First-principles data

r2SCAN+rVV10 gives the reaction O-H* + SiPh(OMe)3 → O-SiPh(OMe)2* + MeOH (first ligand exchange) on α-cristobalite SiO2(101) with 4.9 Q3 silanols (single Si-OH) per nm² (1.63 nm² cell) a lower bound on the imaginary vibrational wavenumber of the transition state of 927 cm-1.
PBE0-D3(BJ)//ωB97X-D3(BJ) gives gaseous SiHCl2 (name: dichlorosilyl radical) (remark: this method's mean absolute error is over its lab check's limit) an adiabatic EA of 2.22 eV.
scalar-relativistic r2SCAN predicts that an isolated neutral Cr–Bi atom pair (lowest electronic state found, spin-unrestricted) has a ⟨S²⟩(R = 1.3 Å) of 8.78, a ⟨S²⟩(R = 1.4 Å) of 8.78, a ⟨S²⟩(R = 1.5 Å) of 8.91, a ⟨S²⟩(R = 1.6 Å) of 8.92, a ⟨S²⟩(R = 1.8 Å) of 4.37 and a ⟨S²⟩(R = 2 Å) of 4.70.
RPBE on rescaled r2SCAN geometries gives a free-standing wire, 0.48 nm across and running along [100], of TiN (#225) (8 atoms per repeat, as Ti4N4) a DOS at EF of 0.430 states/(eV atom).
LDA gives tetragonal (P42/nmc) ZrO2 with La on 3.12% of the cation sites, Ga on 3.12% of the cation sites and compensating vacancies on 1.56% of the O sites (stress-free, one quasi-random Zr30LaGaO63 cell) (remark: the same calculation in r2SCAN+rVV10 missed its lab check) a direction-averaged clamped-strain static permittivity of 34.0, a smallest principal value of εr^S (static) of 29.3, an intermediate principal value of the clamped static dielectric tensor of 31.2 and a greatest principal value of the static relative permittivity tensor at zero strain change of 41.5.
B3LYP-D4/C-PCM gives the fourth transition state in the aqueous cleavage of the Si-N bond of Si(NH2)2F-NHSiH3 (a cluster model of silicon nitride) by acid hydrolysis with H3O⁺ (3 further explicit waters, etchant at 1 mol/L, associative path; at this point: Si-O forms) an internuclear distance of the scissile Si–N bond to the leaving group of 1.714 Å, an imag. freq. (abs. value) of 35 cm-1, a d(Si–O) of the forming bond of 3.000 Å and an angle between the incoming and leaving groups at the reaction center of 171 °.
RPBE on r2SCAN+rVV10 geometries predicts that Mo adatom on a free-standing 1H-MoSe2 monolayer with a V_Se2 column vacancy (top and bottom Se of the same column missing) (remark: the same calculation in r2SCAN+rVV10 missed its lab check) has a −ΔE_ads at the most stable site, relative to the free atom of 3.42 eV, a saddle-point energy for permeation relative to the free atom of -1.63 eV, a lowest-energy-site energy with respect to an adatom on the pristine monolayer of -2.94 eV and a transition-state energy for passing through the sheet, relative to an adatom on the pristine sheet of -1.16 eV.
PBE0-D3(BJ)//ωB97X-D3(BJ) gives the gas-phase dissociative ionization e⁻ + Sn(OH)(acac) → Sn(OH)⁺ + acac + 2 e⁻ (acac: acetylacetonato) (remark: not checked against measurements) a thermodynamic threshold energy at 0 K of 10.58 eV.